Relaxed structures from a DFT study of these cases:
- a 2-atom Mn cluster on Ta(110)
- a single Mn adatom on Ta(110)
- a 3-atom Mn cluster on Ta(110)
- a 4-atom Mn cluster on Ta(110)
- a 5-atom Mn cluster on Ta(110)
- a 6-atom Mn cluster on Ta(110)

They can include metastable forms and reference structures, such as a clean host or a free molecule. Learned potentials proposed many of the starting structures, and made any amorphous part.

A slab (Mn3Ta96, net moment 9.2 μB), relaxed in r2SCAN+rVV10 with the first 48 atoms held:
99
Lattice="11.4114 -8.0691 0 7.6076 10.7588 0 0 0 25.5" pbc="T T F"
Ta 7.608 -5.379 2
Ta 10.46 -5.379 2
Ta 3.804 -2.69 2
Ta 6.657 -2.69 2
Ta 9.51 -2.69 2
Ta 12.362 -2.69 2
Ta 0 0 2
Ta 2.853 0 2
Ta 5.706 0 2
Ta 8.559 0 2
Ta 11.411 0 2
Ta 14.264 0 2
Ta 1.902 2.69 2
Ta 4.755 2.69 2
Ta 7.608 2.69 2
Ta 10.46 2.69 2
Ta 13.313 2.69 2
Ta 16.166 2.69 2
Ta 3.804 5.379 2
Ta 6.657 5.379 2
Ta 9.51 5.379 2
Ta 12.362 5.379 2
Ta 5.706 8.069 2
Ta 8.559 8.069 2
Ta 9.51 -6.724 4.329
Ta 5.706 -4.035 4.329
Ta 8.559 -4.035 4.329
Ta 11.411 -4.035 4.329
Ta 1.902 -1.345 4.329
Ta 4.755 -1.345 4.329
Ta 7.608 -1.345 4.329
Ta 10.46 -1.345 4.329
Ta 13.313 -1.345 4.329
Ta 0.951 1.345 4.329
Ta 3.804 1.345 4.329
Ta 6.657 1.345 4.329
Ta 9.51 1.345 4.329
Ta 12.362 1.345 4.329
Ta 15.215 1.345 4.329
Ta 2.853 4.035 4.329
Ta 5.706 4.035 4.329
Ta 8.559 4.035 4.329
Ta 11.411 4.035 4.329
Ta 14.264 4.035 4.329
Ta 4.755 6.724 4.329
Ta 7.608 6.724 4.329
Ta 10.46 6.724 4.329
Ta 6.657 9.414 4.329
Ta 12.37 -2.672 6.613
Ta 8.554 -0.006 6.65
Ta 11.407 0.002 6.632
Ta 14.258 0.005 6.63
Ta 1.906 2.696 6.648
Ta 4.769 2.703 6.613
Ta 7.611 2.686 6.632
Ta 10.462 2.692 6.631
Ta 13.312 2.697 6.643
Ta 16.155 2.69 6.641
Ta 3.799 5.372 6.632
Ta 6.663 5.376 6.63
Ta 9.517 5.38 6.643
Ta 5.69 8.046 6.603
Ta 8.562 8.058 6.641
Ta 7.611 -5.375 6.671
Ta 10.459 -5.387 6.658
Ta 3.807 -2.685 6.671
Ta 6.654 -2.693 6.671
Ta 9.502 -2.696 6.657
Ta 0.01 0.014 6.658
Ta 2.847 -0.004 6.658
Ta 5.702 -0.01 6.657
Ta 12.368 5.387 6.651
Ta 11.432 -3.933 8.844
Ta 3.892 1.398 8.843
Ta 6.585 9.312 8.813
Ta 8.597 -4.058 8.947
Ta 5.71 -4.029 8.904
Ta 7.603 -1.351 8.909
Ta 4.72 -1.317 8.947
Ta 10.438 -1.305 8.89
Ta 13.32 -1.336 8.876
Ta 6.702 1.337 8.89
Ta 12.365 1.336 8.876
Ta 9.514 1.351 8.88
Ta 15.174 1.352 8.902
Ta 17.076 3.945 8.946
Ta 2.861 4.045 8.927
Ta 5.712 4.043 8.876
Ta 8.549 4.034 8.876
Ta 11.406 4.027 8.868
Ta 14.233 4.046 8.908
Ta 4.74 6.704 8.87
Ta 7.628 6.688 8.902
Ta 10.482 6.699 8.908
Ta 9.439 9.346 8.946
Ta 1.016 1.436 9.024
Mn 10.611 -5.377 10.902
Mn 2.805 0.143 10.901
Mn 7.509 10.619 10.886

A slab (Mn3Ta96, net moment 9.7 μB), relaxed in r2SCAN+rVV10 with the first 48 atoms held:
99
Lattice="11.4114 -8.0691 0 7.6076 10.7588 0 0 0 25.5" pbc="T T F"
Ta 7.608 -5.379 2
Ta 10.46 -5.379 2
Ta 3.804 -2.69 2
Ta 6.657 -2.69 2
Ta 9.51 -2.69 2
Ta 12.362 -2.69 2
Ta 0 0 2
Ta 2.853 0 2
Ta 5.706 0 2
Ta 8.559 0 2
Ta 11.411 0 2
Ta 14.264 0 2
Ta 1.902 2.69 2
Ta 4.755 2.69 2
Ta 7.608 2.69 2
Ta 10.46 2.69 2
Ta 13.313 2.69 2
Ta 16.166 2.69 2
Ta 3.804 5.379 2
Ta 6.657 5.379 2
Ta 9.51 5.379 2
Ta 12.362 5.379 2
Ta 5.706 8.069 2
Ta 8.559 8.069 2
Ta 9.51 -6.724 4.329
Ta 5.706 -4.035 4.329
Ta 8.559 -4.035 4.329
Ta 11.411 -4.035 4.329
Ta 1.902 -1.345 4.329
Ta 4.755 -1.345 4.329
Ta 7.608 -1.345 4.329
Ta 10.46 -1.345 4.329
Ta 13.313 -1.345 4.329
Ta 0.951 1.345 4.329
Ta 3.804 1.345 4.329
Ta 6.657 1.345 4.329
Ta 9.51 1.345 4.329
Ta 12.362 1.345 4.329
Ta 15.215 1.345 4.329
Ta 2.853 4.035 4.329
Ta 5.706 4.035 4.329
Ta 8.559 4.035 4.329
Ta 11.411 4.035 4.329
Ta 14.264 4.035 4.329
Ta 4.755 6.724 4.329
Ta 7.608 6.724 4.329
Ta 10.46 6.724 4.329
Ta 6.657 9.414 4.329
Ta 13.314 -5.368 6.631
Ta 9.506 -2.699 6.649
Ta 12.356 -2.694 6.639
Ta 8.562 -0.006 6.64
Ta 11.406 0.001 6.634
Ta 14.246 -0.016 6.605
Ta 4.773 2.706 6.605
Ta 7.613 2.689 6.634
Ta 10.457 2.696 6.64
Ta 3.804 5.38 6.632
Ta 6.663 5.384 6.639
Ta 9.514 5.389 6.649
Ta 5.705 8.058 6.631
Ta 7.608 -5.38 6.665
Ta 10.46 -5.373 6.65
Ta 3.804 -2.689 6.665
Ta 6.654 -2.696 6.661
Ta 0 0 6.66
Ta 2.85 -0.01 6.65
Ta 5.713 -0.009 6.652
Ta 13.306 2.699 6.652
Ta 16.169 2.7 6.65
Ta 12.366 5.386 6.662
Ta 8.559 8.063 6.65
Ta 15.116 1.274 8.832
Ta 3.903 1.416 8.832
Ta 5.706 -4.035 8.912
Ta 8.531 -4.032 8.918
Ta 11.383 -4.014 8.91
Ta 14.252 -4.003 8.895
Ta 7.634 -1.357 8.883
Ta 4.732 -1.317 8.927
Ta 10.474 -1.34 8.866
Ta 13.31 -1.349 8.876
Ta 6.694 1.331 8.901
Ta 9.51 1.345 8.882
Ta 17.951 1.281 8.927
Ta 1.068 1.409 8.927
Ta 12.325 1.359 8.901
Ta 5.709 4.039 8.876
Ta 8.545 4.03 8.867
Ta 11.386 4.046 8.883
Ta 14.287 4.007 8.927
Ta 4.767 6.693 8.895
Ta 7.636 6.704 8.91
Ta 10.488 6.722 8.918
Ta 9.587 -6.682 8.955
Ta 9.432 9.371 8.955
Mn 0.001 -0.001 10.902
Mn 2.962 0.068 10.885
Mn 16.057 2.62 10.886

A slab (Mn3Ta96, net moment 9 μB), relaxed in RPBE with the first 48 atoms held:
99
Lattice="11.5673 -8.1793 0 7.7115 10.9058 0 0 0 25.8483" pbc="T T F"
Ta 7.712 -5.453 2.027
Ta 10.603 -5.452 2.027
Ta 3.856 -2.727 2.027
Ta 6.748 -2.727 2.027
Ta 9.64 -2.727 2.027
Ta 12.531 -2.727 2.027
Ta 0 0 2.027
Ta 2.892 0 2.027
Ta 5.784 0 2.027
Ta 8.676 0 2.027
Ta 11.567 0 2.027
Ta 14.459 0 2.027
Ta 1.928 2.727 2.027
Ta 4.82 2.727 2.027
Ta 7.712 2.727 2.027
Ta 10.603 2.727 2.027
Ta 13.495 2.727 2.027
Ta 16.387 2.727 2.027
Ta 3.856 5.452 2.027
Ta 6.748 5.452 2.027
Ta 9.64 5.452 2.027
Ta 12.531 5.452 2.027
Ta 5.784 8.179 2.027
Ta 8.676 8.179 2.027
Ta 9.64 -6.816 4.388
Ta 5.784 -4.09 4.388
Ta 8.676 -4.09 4.388
Ta 11.567 -4.09 4.388
Ta 1.928 -1.363 4.388
Ta 4.82 -1.363 4.388
Ta 7.712 -1.363 4.388
Ta 10.603 -1.363 4.388
Ta 13.495 -1.363 4.388
Ta 0.964 1.363 4.388
Ta 3.856 1.363 4.388
Ta 6.748 1.363 4.388
Ta 9.64 1.363 4.388
Ta 12.531 1.363 4.388
Ta 15.423 1.363 4.388
Ta 2.892 4.09 4.388
Ta 5.784 4.09 4.388
Ta 8.676 4.09 4.388
Ta 11.567 4.09 4.388
Ta 14.459 4.09 4.388
Ta 4.82 6.816 4.388
Ta 7.712 6.816 4.388
Ta 10.603 6.816 4.388
Ta 6.748 9.542 4.388
Ta 7.713 -5.432 6.719
Ta 10.617 -5.441 6.704
Ta 6.742 -2.726 6.731
Ta 9.634 -2.722 6.726
Ta 12.525 -2.743 6.703
Ta 2.89 -0.004 6.731
Ta 5.784 0 6.724
Ta 8.673 0.005 6.731
Ta 11.549 -0.009 6.719
Ta 14.456 -0.01 6.716
Ta 1.933 2.722 6.725
Ta 4.823 2.729 6.731
Ta 7.715 2.733 6.74
Ta 13.492 2.729 6.737
Ta 16.395 2.733 6.716
Ta 3.864 5.454 6.743
Ta 11.562 8.175 6.74
Ta 7.713 10.897 6.742
Ta 10.606 2.729 6.759
Ta 9.644 5.45 6.753
Ta 6.749 5.461 6.752
Ta 12.529 5.451 6.758
Ta 5.784 8.179 6.761
Ta 8.668 8.176 6.752
Ta 9.717 -6.765 8.976
Ta 5.751 -4.057 9.018
Ta 8.655 -4.056 9.004
Ta 11.578 -4.097 8.982
Ta 13.473 -1.454 8.976
Ta 1.935 -1.367 8.994
Ta 4.828 -1.352 8.98
Ta 7.714 -1.365 8.987
Ta 10.566 -1.355 9.004
Ta 16.366 -1.358 9.049
Ta 12.468 1.275 9.047
Ta 0.998 1.353 9.004
Ta 3.847 1.37 8.989
Ta 6.741 1.352 8.98
Ta 9.6 1.383 9.018
Ta 15.406 1.376 9.029
Ta 18.302 1.383 9.049
Ta 2.912 4.059 9.004
Ta 5.789 4.084 8.994
Ta 8.662 4.103 9.004
Ta 14.522 4.181 9.045
Ta 7.722 6.809 9.021
Ta 10.586 6.824 9.004
Ta 11.605 4.064 9.054
Mn 14.318 0.062 10.979
Mn 13.483 2.742 10.959
Mn 16.271 2.844 10.978

A slab (Mn3Ta96, net moment 8.5 μB), relaxed in PBEsol with the first 48 atoms held:
99
Lattice="11.3674 -8.038 0 7.5783 10.7173 0 0 0 25.4016" pbc="T T F"
Ta 7.579 -5.358 1.992
Ta 10.42 -5.358 1.992
Ta 3.789 -2.68 1.992
Ta 6.631 -2.68 1.992
Ta 9.473 -2.68 1.992
Ta 12.314 -2.68 1.992
Ta 0 0 1.992
Ta 2.842 0 1.992
Ta 5.684 0 1.992
Ta 8.526 0 1.992
Ta 11.367 0 1.992
Ta 14.209 0 1.992
Ta 1.895 2.68 1.992
Ta 4.737 2.68 1.992
Ta 7.579 2.68 1.992
Ta 10.42 2.68 1.992
Ta 13.262 2.68 1.992
Ta 16.104 2.68 1.992
Ta 3.789 5.358 1.992
Ta 6.631 5.358 1.992
Ta 9.473 5.358 1.992
Ta 12.314 5.358 1.992
Ta 5.684 8.038 1.992
Ta 8.526 8.038 1.992
Ta 9.473 -6.698 4.312
Ta 5.684 -4.019 4.312
Ta 8.526 -4.019 4.312
Ta 11.367 -4.019 4.312
Ta 1.895 -1.34 4.312
Ta 4.737 -1.34 4.312
Ta 7.579 -1.34 4.312
Ta 10.42 -1.34 4.312
Ta 13.262 -1.34 4.312
Ta 0.947 1.34 4.312
Ta 3.789 1.34 4.312
Ta 6.631 1.34 4.312
Ta 9.473 1.34 4.312
Ta 12.314 1.34 4.312
Ta 15.156 1.34 4.312
Ta 2.842 4.019 4.312
Ta 5.684 4.019 4.312
Ta 8.526 4.019 4.312
Ta 11.367 4.019 4.312
Ta 14.209 4.019 4.312
Ta 4.737 6.698 4.312
Ta 7.579 6.698 4.312
Ta 10.42 6.698 4.312
Ta 6.631 9.378 4.312
Ta 7.578 -5.338 6.603
Ta 10.43 -5.349 6.594
Ta 6.626 -2.678 6.614
Ta 9.468 -2.676 6.609
Ta 12.309 -2.692 6.594
Ta 2.84 -0.002 6.613
Ta 5.684 0 6.606
Ta 8.523 0.005 6.614
Ta 11.347 -0.007 6.603
Ta 14.206 -0.013 6.584
Ta 1.897 2.677 6.611
Ta 4.738 2.682 6.613
Ta 7.58 2.685 6.622
Ta 10.42 2.682 6.643
Ta 13.254 2.685 6.604
Ta 16.115 2.687 6.584
Ta 3.8 5.359 6.624
Ta 6.632 5.365 6.635
Ta 9.479 5.354 6.639
Ta 12.312 5.358 6.643
Ta 5.689 8.034 6.64
Ta 8.521 8.035 6.635
Ta 11.363 8.035 6.622
Ta 7.581 10.707 6.624
Ta 9.538 -6.659 8.834
Ta 11.377 -4.025 8.836
Ta 13.247 -1.414 8.833
Ta 1.907 -1.341 8.848
Ta 4.745 -1.327 8.831
Ta 7.581 -1.342 8.839
Ta 3.778 1.348 8.839
Ta 6.622 1.328 8.831
Ta 15.146 1.347 8.827
Ta 5.689 4.008 8.848
Ta 5.646 -3.982 8.869
Ta 8.505 -3.985 8.855
Ta 10.381 -1.332 8.855
Ta 16.098 -1.343 8.902
Ta 0.978 1.324 8.853
Ta 12.258 1.274 8.887
Ta 17.999 1.347 8.902
Ta 9.425 1.362 8.869
Ta 2.866 3.995 8.853
Ta 8.509 4.03 8.859
Ta 11.388 4.005 8.915
Ta 14.253 4.094 8.887
Ta 7.595 6.687 8.873
Ta 10.405 6.711 8.859
Mn 14.065 0.135 10.697
Mn 13.274 2.671 10.715
Mn 15.931 2.768 10.697

A slab (Mn4Ta96, net moment 12.7 μB), relaxed in r2SCAN+rVV10 with the first 48 atoms held:
100
Lattice="11.4114 -8.0691 0 7.6076 10.7588 0 0 0 25.5" pbc="T T F"
Ta 7.608 -5.379 2
Ta 10.46 -5.379 2
Ta 3.804 -2.69 2
Ta 6.657 -2.69 2
Ta 9.51 -2.69 2
Ta 12.362 -2.69 2
Ta 0 0 2
Ta 2.853 0 2
Ta 5.706 0 2
Ta 8.559 0 2
Ta 11.411 0 2
Ta 14.264 0 2
Ta 1.902 2.69 2
Ta 4.755 2.69 2
Ta 7.608 2.69 2
Ta 10.46 2.69 2
Ta 13.313 2.69 2
Ta 16.166 2.69 2
Ta 3.804 5.379 2
Ta 6.657 5.379 2
Ta 9.51 5.379 2
Ta 12.362 5.379 2
Ta 5.706 8.069 2
Ta 8.559 8.069 2
Ta 9.51 -6.724 4.329
Ta 5.706 -4.035 4.329
Ta 8.559 -4.035 4.329
Ta 11.411 -4.035 4.329
Ta 1.902 -1.345 4.329
Ta 4.755 -1.345 4.329
Ta 7.608 -1.345 4.329
Ta 10.46 -1.345 4.329
Ta 13.313 -1.345 4.329
Ta 0.951 1.345 4.329
Ta 3.804 1.345 4.329
Ta 6.657 1.345 4.329
Ta 9.51 1.345 4.329
Ta 12.362 1.345 4.329
Ta 15.215 1.345 4.329
Ta 2.853 4.035 4.329
Ta 5.706 4.035 4.329
Ta 8.559 4.035 4.329
Ta 11.411 4.035 4.329
Ta 14.264 4.035 4.329
Ta 4.755 6.724 4.329
Ta 7.608 6.724 4.329
Ta 10.46 6.724 4.329
Ta 6.657 9.414 4.329
Ta 7.609 -5.364 6.638
Ta 10.463 -5.374 6.633
Ta 6.653 -2.696 6.644
Ta 9.502 -2.691 6.637
Ta 12.349 -2.709 6.61
Ta 2.864 -0.009 6.647
Ta 5.712 -0.005 6.637
Ta 8.552 0.003 6.638
Ta 11.387 -0.009 6.625
Ta 14.258 -0.01 6.627
Ta 1.924 2.7 6.604
Ta 4.765 2.69 6.638
Ta 7.608 2.696 6.64
Ta 16.177 2.702 6.643
Ta 3.814 5.381 6.644
Ta 7.612 10.745 6.642
Ta 10.455 2.697 6.663
Ta 13.308 2.694 6.653
Ta 6.659 5.39 6.659
Ta 9.514 5.38 6.665
Ta 12.362 5.38 6.662
Ta 5.704 8.061 6.657
Ta 8.558 8.065 6.667
Ta 11.409 8.064 6.66
Ta 13.276 -1.449 8.84
Ta 1.052 1.411 8.828
Ta 9.632 -6.679 8.941
Ta 8.541 -4.014 8.906
Ta 11.398 -4.019 8.901
Ta 4.786 -1.354 8.887
Ta 1.885 -1.317 8.929
Ta 7.617 -1.348 8.871
Ta 10.425 -1.342 8.901
Ta 16.149 -1.348 8.936
Ta 12.266 1.247 8.915
Ta 3.839 1.333 8.906
Ta 6.652 1.339 8.876
Ta 15.158 1.348 8.911
Ta 9.461 1.366 8.914
Ta 2.888 4.006 8.9
Ta 5.708 4.029 8.887
Ta 8.533 4.045 8.89
Ta 11.443 4.014 8.93
Ta 14.335 4.125 8.92
Ta 7.638 6.71 8.929
Ta 10.461 6.73 8.909
Ta 13.283 6.741 8.924
Ta 18.028 1.299 8.951
Mn 14.163 -0.002 10.907
Mn 0.117 0.077 10.895
Mn 16.142 2.627 10.936
Mn 13.271 2.708 10.87

A slab (Mn4Ta96, net moment 12.7 μB), relaxed in r2SCAN+rVV10 with the first 48 atoms held:
100
Lattice="11.4114 -8.0691 0 7.6076 10.7588 0 0 0 25.5" pbc="T T F"
Ta 7.608 -5.379 2
Ta 10.46 -5.379 2
Ta 3.804 -2.69 2
Ta 6.657 -2.69 2
Ta 9.51 -2.69 2
Ta 12.362 -2.69 2
Ta 0 0 2
Ta 2.853 0 2
Ta 5.706 0 2
Ta 8.559 0 2
Ta 11.411 0 2
Ta 14.264 0 2
Ta 1.902 2.69 2
Ta 4.755 2.69 2
Ta 7.608 2.69 2
Ta 10.46 2.69 2
Ta 13.313 2.69 2
Ta 16.166 2.69 2
Ta 3.804 5.379 2
Ta 6.657 5.379 2
Ta 9.51 5.379 2
Ta 12.362 5.379 2
Ta 5.706 8.069 2
Ta 8.559 8.069 2
Ta 9.51 -6.724 4.329
Ta 5.706 -4.035 4.329
Ta 8.559 -4.035 4.329
Ta 11.411 -4.035 4.329
Ta 1.902 -1.345 4.329
Ta 4.755 -1.345 4.329
Ta 7.608 -1.345 4.329
Ta 10.46 -1.345 4.329
Ta 13.313 -1.345 4.329
Ta 0.951 1.345 4.329
Ta 3.804 1.345 4.329
Ta 6.657 1.345 4.329
Ta 9.51 1.345 4.329
Ta 12.362 1.345 4.329
Ta 15.215 1.345 4.329
Ta 2.853 4.035 4.329
Ta 5.706 4.035 4.329
Ta 8.559 4.035 4.329
Ta 11.411 4.035 4.329
Ta 14.264 4.035 4.329
Ta 4.755 6.724 4.329
Ta 7.608 6.724 4.329
Ta 10.46 6.724 4.329
Ta 6.657 9.414 4.329
Ta 10.462 -5.364 6.639
Ta 9.505 -2.696 6.644
Ta 12.355 -2.692 6.637
Ta 0.011 0.012 6.643
Ta 2.857 -0.014 6.644
Ta 5.716 -0.009 6.647
Ta 8.564 -0.005 6.636
Ta 11.405 0.002 6.638
Ta 14.239 -0.009 6.625
Ta 1.905 2.695 6.633
Ta 4.777 2.7 6.603
Ta 7.617 2.69 6.638
Ta 10.461 2.696 6.64
Ta 3.791 5.36 6.61
Ta 6.667 5.381 6.644
Ta 5.7 8.059 6.627
Ta 7.607 -5.379 6.663
Ta 6.654 -2.694 6.659
Ta 13.308 2.697 6.662
Ta 16.16 2.694 6.653
Ta 9.512 5.39 6.659
Ta 12.366 5.381 6.664
Ta 8.557 8.062 6.657
Ta 11.411 8.065 6.668
Ta 3.907 1.408 8.827
Ta 4.716 6.62 8.841
Ta 9.579 -6.633 8.92
Ta 5.706 -4.027 8.907
Ta 8.527 -4.017 8.923
Ta 11.393 -4.012 8.907
Ta 14.253 -4.022 8.902
Ta 7.637 -1.354 8.886
Ta 4.737 -1.315 8.931
Ta 10.47 -1.347 8.871
Ta 13.278 -1.344 8.9
Ta 15.12 1.247 8.913
Ta 6.692 1.335 8.905
Ta 9.505 1.338 8.876
Ta 18.011 1.349 8.912
Ta 1.073 1.394 8.945
Ta 12.315 1.366 8.913
Ta 5.741 4.008 8.9
Ta 8.562 4.027 8.887
Ta 11.387 4.045 8.89
Ta 14.296 4.011 8.931
Ta 7.59 6.721 8.936
Ta 10.491 6.708 8.93
Ta 9.469 9.365 8.952
Mn 17.032 -0.011 10.907
Mn 2.953 0.088 10.891
Mn 16.128 2.701 10.867
Mn 7.576 10.709 10.934

A slab (Mn4Ta96, net moment 11.7 μB), relaxed in r2SCAN+rVV10 with the first 48 atoms held:
100
Lattice="11.4114 -8.0691 0 7.6076 10.7588 0 0 0 25.5" pbc="T T F"
Ta 7.608 -5.379 2
Ta 10.46 -5.379 2
Ta 3.804 -2.69 2
Ta 6.657 -2.69 2
Ta 9.51 -2.69 2
Ta 12.362 -2.69 2
Ta 0 0 2
Ta 2.853 0 2
Ta 5.706 0 2
Ta 8.559 0 2
Ta 11.411 0 2
Ta 14.264 0 2
Ta 1.902 2.69 2
Ta 4.755 2.69 2
Ta 7.608 2.69 2
Ta 10.46 2.69 2
Ta 13.313 2.69 2
Ta 16.166 2.69 2
Ta 3.804 5.379 2
Ta 6.657 5.379 2
Ta 9.51 5.379 2
Ta 12.362 5.379 2
Ta 5.706 8.069 2
Ta 8.559 8.069 2
Ta 9.51 -6.724 4.329
Ta 5.706 -4.035 4.329
Ta 8.559 -4.035 4.329
Ta 11.411 -4.035 4.329
Ta 1.902 -1.345 4.329
Ta 4.755 -1.345 4.329
Ta 7.608 -1.345 4.329
Ta 10.46 -1.345 4.329
Ta 13.313 -1.345 4.329
Ta 0.951 1.345 4.329
Ta 3.804 1.345 4.329
Ta 6.657 1.345 4.329
Ta 9.51 1.345 4.329
Ta 12.362 1.345 4.329
Ta 15.215 1.345 4.329
Ta 2.853 4.035 4.329
Ta 5.706 4.035 4.329
Ta 8.559 4.035 4.329
Ta 11.411 4.035 4.329
Ta 14.264 4.035 4.329
Ta 4.755 6.724 4.329
Ta 7.608 6.724 4.329
Ta 10.46 6.724 4.329
Ta 6.657 9.414 4.329
Ta 6.654 -2.696 6.648
Ta 0.005 0.009 6.648
Ta 2.848 0.003 6.644
Ta 11.417 -0.003 6.644
Ta 14.259 -0.009 6.648
Ta 17.111 0.001 6.628
Ta 7.61 2.696 6.649
Ta 10.476 2.71 6.604
Ta 13.319 2.684 6.629
Ta 16.172 2.688 6.628
Ta 6.661 5.396 6.613
Ta 9.504 5.377 6.626
Ta 12.368 5.382 6.626
Ta 15.211 5.362 6.613
Ta 11.396 8.049 6.604
Ta 8.553 8.075 6.629
Ta 10.473 -5.37 6.662
Ta 9.51 -2.68 6.661
Ta 12.357 -2.697 6.681
Ta 15.203 -2.7 6.662
Ta 5.718 0.007 6.665
Ta 8.546 -0.007 6.665
Ta 1.907 2.697 6.681
Ta 4.754 2.68 6.661
Ta 8.534 -4.139 8.843
Ta 4.673 -1.441 8.828
Ta 9.591 1.442 8.828
Ta 5.73 4.139 8.843
Ta 12.357 -6.707 8.926
Ta 13.319 -1.361 8.925
Ta 10.482 -1.255 8.949
Ta 16.14 -1.303 8.888
Ta 3.783 1.255 8.949
Ta 12.41 1.341 8.892
Ta 15.218 1.355 8.877
Ta 14.26 4.028 8.879
Ta 17.143 3.992 8.888
Ta 8.568 4.057 8.924
Ta 11.424 4.054 8.872
Ta 7.612 6.731 8.879
Ta 10.449 6.706 8.872
Ta 13.304 6.702 8.924
Ta 6.654 9.404 8.877
Ta 9.462 9.418 8.892
Ta 11.369 -3.994 8.96
Ta 7.54 -1.437 9.031
Ta 6.724 1.437 9.031
Ta 2.896 3.994 8.96
Mn 9.329 -2.682 10.906
Mn 5.692 -0.183 10.904
Mn 8.574 0.181 10.903
Mn 4.936 2.681 10.907

A slab (Mn4Ta96, net moment 13.2 μB), relaxed in r2SCAN+rVV10 with the first 48 atoms held:
100
Lattice="11.4114 -8.0691 0 7.6076 10.7588 0 0 0 25.5" pbc="T T F"
Ta 7.608 -5.379 2
Ta 10.46 -5.379 2
Ta 3.804 -2.69 2
Ta 6.657 -2.69 2
Ta 9.51 -2.69 2
Ta 12.362 -2.69 2
Ta 0 0 2
Ta 2.853 0 2
Ta 5.706 0 2
Ta 8.559 0 2
Ta 11.411 0 2
Ta 14.264 0 2
Ta 1.902 2.69 2
Ta 4.755 2.69 2
Ta 7.608 2.69 2
Ta 10.46 2.69 2
Ta 13.313 2.69 2
Ta 16.166 2.69 2
Ta 3.804 5.379 2
Ta 6.657 5.379 2
Ta 9.51 5.379 2
Ta 12.362 5.379 2
Ta 5.706 8.069 2
Ta 8.559 8.069 2
Ta 9.51 -6.724 4.329
Ta 5.706 -4.035 4.329
Ta 8.559 -4.035 4.329
Ta 11.411 -4.035 4.329
Ta 1.902 -1.345 4.329
Ta 4.755 -1.345 4.329
Ta 7.608 -1.345 4.329
Ta 10.46 -1.345 4.329
Ta 13.313 -1.345 4.329
Ta 0.951 1.345 4.329
Ta 3.804 1.345 4.329
Ta 6.657 1.345 4.329
Ta 9.51 1.345 4.329
Ta 12.362 1.345 4.329
Ta 15.215 1.345 4.329
Ta 2.853 4.035 4.329
Ta 5.706 4.035 4.329
Ta 8.559 4.035 4.329
Ta 11.411 4.035 4.329
Ta 14.264 4.035 4.329
Ta 4.755 6.724 4.329
Ta 7.608 6.724 4.329
Ta 10.46 6.724 4.329
Ta 6.657 9.414 4.329
Ta 10.456 -5.362 6.633
Ta 9.5 -2.688 6.64
Ta 12.351 -2.682 6.627
Ta 2.871 0.002 6.633
Ta 5.71 -0.009 6.64
Ta 8.559 0 6.631
Ta 11.407 0.009 6.64
Ta 14.246 -0.001 6.633
Ta 1.914 2.706 6.603
Ta 4.766 2.682 6.627
Ta 7.617 2.689 6.64
Ta 3.792 5.363 6.603
Ta 6.661 5.362 6.633
Ta 5.708 8.072 6.644
Ta 7.605 10.755 6.644
Ta 6.651 -2.698 6.652
Ta 10.467 2.698 6.652
Ta 13.318 2.696 6.666
Ta 16.166 2.69 6.66
Ta 9.514 5.385 6.666
Ta 12.363 5.38 6.677
Ta 15.211 5.374 6.666
Ta 8.559 8.069 6.66
Ta 11.407 8.063 6.666
Ta 1.026 1.45 8.834
Ta 4.68 6.619 8.834
Ta 9.58 -6.644 8.925
Ta 8.53 -4.01 8.907
Ta 11.391 -3.989 8.897
Ta 4.787 -1.363 8.907
Ta 1.954 -1.252 8.926
Ta 7.614 -1.336 8.872
Ta 10.463 -1.346 8.881
Ta 13.264 -1.34 8.897
Ta 3.853 1.341 8.897
Ta 6.654 1.347 8.881
Ta 9.503 1.336 8.872
Ta 15.163 1.252 8.926
Ta 12.33 1.363 8.907
Ta 2.853 4.035 8.867
Ta 5.726 3.989 8.897
Ta 8.587 4.01 8.907
Ta 11.415 4.039 8.913
Ta 14.309 4.003 8.947
Ta 7.537 6.644 8.926
Ta 13.311 6.72 8.913
Ta 10.417 6.755 8.946
Ta 6.657 9.414 8.989
Mn 0.088 0.121 10.924
Mn 16.18 2.68 10.914
Mn 5.62 7.947 10.924
Mn 8.546 8.078 10.914
